Simulation summary

- an O vacancy near the interface of amorphous La2O3 on amorphous SiO2, 2.9 Å into the amorphous La2O3 from interface 2, at a site bonded to 4 La, Fermi level at the VBM of amorphous La2O3, against O2 molecules: r²SCAN (remark: one site in one model; includes a wider rearrangement of the stack; the carrier is trapped on other atoms nearby; not converged with the cell's size; not checked against measurements) E_form(q = +1) 2.65 eV
- interstitial Cl in amorphous In-Ga-O with an In/Ga atomic ratio of 1/2, at a site where it relaxes in charge state -1 to a chloride ion with one Cl–Ga bond of 2.45 Å and two Cl–In bonds of 2.84 and 2.99 Å, Fermi level at the CBM, relative to ½Cl2: HSE (remark: a learned potential made the glass; not checked against measurements; one site in one model; includes a lasting rearrangement of the glass) E_form, charge state -1 -0.64 eV
- interstitial H near the interface of GeO2 on Ge(111), 5.8 Å into the amorphous GeO2 from interface 1, bonded to 1 O at charge +1, bonded to 1 O at charge -1, Fermi level at the VBM of Ge, against H2 molecules: HSE (remark: one site in one model; includes a wider rearrangement of the stack; the H stays a proton, with its electrons on the stack's own atoms; not checked against measurements) E_form(q = -1) 1.52 eV
- interstitial F in a non-crystalline In-Ga-Zn mixed oxide (In:Ga:Zn = 1:3:2 by moles of metal), site where it relaxes to a fluoride ion in the -1 charge state, F coordinated to Zn (1.95 Å) and Ga (1.98 Å), Fermi level at the CBM, relative to ½F2: DD-PBE0 (remark: a learned potential made the glass; not checked against measurements; one site in one model) E_form, charge state -1 -4.04 eV